First-principles data

compound & symmetry & system & method & remark & result \\
\hline
cubic Al$_3$Sc (scandium trialuminide) & Pm$\bar{3}$m & L12 phase, uniaxially compressed along [110] with the remaining stresses relaxed to zero & r2SCAN & - & σ$_{true}$ (compression positive) at compressive strain ε = 12% 39.7 GPa; σ$_{true}$ (compression positive) at compressive strain ε = 14% 50.5 GPa; σ$_{true}$ (compression positive) at compressive strain ε = 16% 63.7 GPa \\
cubic PtAl$_2$ (platinum dialuminide) & Fm$\bar{3}$m & CaF2-type, [100] compression, all other stresses relaxed to zero & PBEsol & past the first instability in r2SCAN & σ$_{true}$ (compression positive) at compressive strain ε = 12% 18.9 GPa; σ$_{true}$ (compression positive) at compressive strain ε = 14% 24.1 GPa; σ$_{true}$ (compression positive) at compressive strain ε = 16% 29.9 GPa; σ$_{true}$ (compression positive) at compressive strain ε = 18% 36.0 GPa; σ$_{true}$ (compression positive) at compressive strain ε = 20% 43.2 GPa; σ$_{true}$ (compression positive) at compressive strain ε = 22% 52.1 GPa \\
cubic CdTe (cadmium(II) telluride) & F$\bar{4}$3m & compressed along the [111] axis, cell otherwise free to relax & RPBE & - & σ$_{true}$ (compression positive) at compressive strain ε = 24% 8.17 GPa \\
ZnO & P63mc & wurtzite structure, in compression along [10-10], other stresses relaxed & PBEsol & - & σ$_{true}$ (compression positive) at compressive strain ε = 12% 10.4 GPa; σ$_{true}$ (compression positive) at compressive strain ε = 14% 11.0 GPa; σ$_{true}$ (compression positive) at compressive strain ε = 16% 10.9 GPa; σ$_{true}$ (compression positive) at compressive strain ε = 18% 9.73 GPa \\
GaSb & F-43m & in compression along [110], other stresses relaxed & PBEsol & - & σ$_{true}$ (compression positive) at compressive strain ε = 0.8% 0.67 GPa; σ$_{true}$ (compression positive) at compressive strain ε = 2% 1.73 GPa; σ$_{true}$ (compression positive) at compressive strain ε = 4% 3.60 GPa; σ$_{true}$ (compression positive) at compressive strain ε = 6% 5.58 GPa; σ$_{true}$ (compression positive) at compressive strain ε = 8% 7.70 GPa; σ$_{true}$ (compression positive) at compressive strain ε = 10% 9.94 GPa \\